Computed values

Hf6CuZn5 (C2/m), Au substituting for Zn (site 1 of 3), 1 in 10 by HSE06 -> D(E) averaged from about 0.4 eV below to about 0.4 eV above E_F 0.462 states/eV per atom
Rb3AuBr2 (I4/mmm), Cs substituting for Rb (next to 4 Au and 2 Br), 1 in 15 by r2SCAN+D3(BJ) -> substitution energy E_sub -0.06 eV
LiMnCl3 (R-3) by LDA -> cell volume per atom 18.6 Å³/atom
AgSb3 (R-3m), neutral nitrogen interstitial defect, cell size N_atoms = 52 by r2SCAN+SOC -> D(E) averaged from about 0.4 eV below to about 0.4 eV above E_F 0.449 states/eV per atom
CaCu2GeS4 (I-42m) by PBEsol -> elastic constant C13 61.69 GPa, elastic constant C33 60.40 GPa, elastic constant C44 21.00 GPa, ν_H 0.393, polycrystalline P-wave velocity 4.792 km/s, transverse sound velocity v_t of the polycrystalline aggregate 2.013 km/s
diiron nitride (P-31m), iron-site aluminum, x_Al = 5.56% by SCAN -> D(E) averaged from about 0.4 eV below to about 0.4 eV above E_F 0.801 states/eV per atom, spin polarization near the Fermi level -29.31 %, total spin moment m_s of the cell 34.47 Bohr magnetons, largest on-site spin moment 2.252 Bohr magnetons
In3Te2, slab cut parallel to the (11-20) plane, with a thickness of about 9 Å by vdW-DF3-opt2 -> calculated band gap 0.00 eV
MgPb4S2Se3(11-20) surface (R3m), film thickness 4.2 Å by LDA (remark: doubtful: the cells may differ in a second way, such as a distortion that only some of them made, so their differences needn't come from the stated change) -> conduction band minimum below the vacuum level 3.36 eV
Y2ScZn (P4mm) by HISS -> D(E) averaged from about 0.2 eV below to about 0.2 eV above E_F 0.718 states/eV per atom, avg. Fermi velocity v_F 2.872 10⁵ m/s
CsMg4Bi3 (P4/mmm), magnesium-site zinc, 1 out of 16 by vdW-DF (remark: doubtful: it includes the strain energy of another functional's geometry) -> substitution energy E_sub 0.81 eV
Mg3Ti5BiO15 (P1), near configuration by PBEsol -> energy of the pair relative to the two isolated defects -0.733 eV
Fe5CoNi4, (110) film, about 8 Å thick ({310} on the underlying tetragonal axes), with Pt for the outermost Fe by rev-vdW-DF2 -> D(E) averaged from about 0.2 eV below to about 0.2 eV above E_F 0.955 states/eV per atom, spin polarization near the Fermi level -56.93 %, largest on-site spin moment 2.827 Bohr magnetons